Computed values

| formula | system | method | remark | E_f + Em (lowest formation energy, long-range migration barrier), q = +1 [eV] |
|---|---|---|---|---|
| interstitial H in amorphous InGaZnO4 | 168-atom sample no. 6, Fermi level at the conduction band minimum, against ½H2 | HSE06 (relaxed in HSE06) | a learned potential made the glass; the activation energy is too high, to judge by measurements | 0.38 |